Calculated properties

black elemental phosphorus (Cmce, #64), -2.25% uniaxial deformation along [100] by r2SCAN+D3(BJ) -> minimum optical phonon frequency ω_min at the Γ point (imaginary modes negative) 135.9 cm^-1
In4AlPAs4 (Imm2, #44), P = 4.5 GPa by DFT-PBEsol -> minimum optical phonon frequency ω_min at the Γ point (imaginary modes negative) 36.29 cm^-1
In3Ga2Al2Sb7 (I-4m2) by DFT-PBEsol -> minimum optical phonon frequency ω_min at the Γ point (imaginary modes negative) 29.67 cm^-1
BaIn2 (Imma, #74), under biaxial strain of +0.75% in the (001) plane by MACE-MPA-0 (machine-learned potential) -> minimum optical phonon frequency ω_min at the Γ point (imaginary modes negative) 50.68 cm^-1
Ti4MoCo5 (P4/mmm, #123) by SevenNet-0 (machine-learned potential) -> minimum optical phonon frequency ω_min at the Γ point (imaginary modes negative) 16.54 cm^-1
SrCaTe2 (P4/mmm, #123) by DFT-PBEsol -> minimum optical phonon frequency ω_min at the Γ point (imaginary modes negative) 48.84 cm^-1, κl,avg (300 K) 6.775 W/m·K, phonon thermal conductivity κph in the plane normal to c at room temperature 6.871 W/m·K, κL,c(300 K) 6.585 W/m·K, isotopically pure lattice thermal conductivity κ_pure at room temperature, averaged over x, y and z 6.916 W/m·K
Zr2V2W3 (R-3m, #166) by DFT-PBEsol -> minimum optical phonon frequency ω_min at the Γ point (imaginary modes negative) 114.1 cm^-1, ab-plane electron-phonon resistivity at room temperature 38.54 uOhm cm, ρph(300 K) along c 35.09 uOhm cm, electron-phonon mass enhancement parameter λ 0.786, mean free path of electrons at room temperature 2.560 nm
Mg2Cu3As (R-3m) by DFT-HSE06 -> minimum optical phonon frequency ω_min at the Γ point (imaginary modes negative) 79.90 cm^-1
SrPbTeO6 (P312), +4.5% shear strain between [0001] and [11-20] by DFT-r2SCAN -> minimum optical phonon frequency ω_min at the Γ point (imaginary modes negative) 87.81 cm^-1, average high-frequency dielectric constant 3.625, direction-averaged n(0) 1.904
CsRbHOCl (P1), +1.5% biaxial strain in the (001) plane by GAM -> minimum optical phonon frequency ω_min at the Γ point (imaginary modes negative) 36.98 cm^-1
ilmenite-type MgGeO3 (R-3), +3% biaxial strain in the (10-10) plane by DFT-PBEsol -> minimum optical phonon frequency ω_min at the Γ point (imaginary modes negative) 182.1 cm^-1
In3Ga2AsSb4 (R3m) by DFT-PBEsol -> minimum optical phonon frequency ω_min at the Γ point (imaginary modes negative) 26.30 cm^-1
high-pressure clinoenstatite (MgSiO3) (C2/c), -1.5% biaxial strain in the (001) plane by DFT-PBEsol -> minimum optical phonon frequency ω_min at the Γ point (imaginary modes negative) 160.3 cm^-1
orthorhombic LaGaO3 (Pnma), +4.5% shear strain between [001] and [010] by PET-MAD-S 1.6 (machine-learned potential) -> minimum optical phonon frequency ω_min at the Γ point (imaginary modes negative) 55.43 cm^-1
Ba3La (P-6m2, #187), same cell size and shape as Ba3Sr by DFT-r2SCAN -> minimum optical phonon frequency ω_min at the Γ point (imaginary modes negative) 15.32 cm^-1
Mg2Zn2S3Se (P3m1), +2% uniaxial strain along [11-20] by DFT-PBEsol -> minimum optical phonon frequency ω_min at the Γ point (imaginary modes negative) 39.43 cm^-1, average high-frequency dielectric constant 5.328, direction-averaged n(0) 2.308